Compound, Case, Functional, Remark, Result
hydrogen-covered germanium (001) 2×1 surface, "reaction GeH3(g) + H* → GeH4(g) (abstraction by a radical) at a surface Ge atom, 2.56 nm² cell", HSE06-D3(BJ)//r²SCAN+rVV10, not checked against measurements, "ΔE_ads before reaction (negative if bound) -0.26 eV; energy of reaction between isolated reactants and isolated products -0.59 eV; reaction energy from separated reactants to adsorbed products, before desorption -0.93 eV; desorption energy of the gaseous product 0.35 eV"
Si(100)-(2×1):H (one H per dimer atom), "reaction Si-H* + LaCp3 → Si-La(C5H5)2* + CpH (ligand exchange on a hydrogen-ended surface), 1.18 nm² cell", r²SCAN+rVV10, not checked against measurements, pre-reaction adsorption energy (negative = energetically favorable) -0.75 eV; E(separated products) − E(separated reactants) 1.05 eV; net energy change from isolated reactants to isolated products at the most favorable site examined 0.79 eV; reaction energy from isolated reactants to adsorbed products (before desorption) 0.28 eV; desorption energy of the gas-phase product 0.77 eV
α-cristobalite SiO2(101) with 4.9 NH2 per nm², "etch step (*O)3Si(NH2) + H2O(g) → (*O)3Si(OH) + NH3(g) (H2O replacing NH2), 1.63 nm² cell", RPBE//r²SCAN+rVV10, "not checked against measurements; the surface is metastable, as it has a lower form", energy of adsorption before reaction (negative = favourable) -0.21 eV; E(separated products) − E(separated reactants) -0.36 eV; net energy change from separated reactants to separated products at the best site located -0.56 eV; reaction energy from separated reactants to adsorbed products -0.33 eV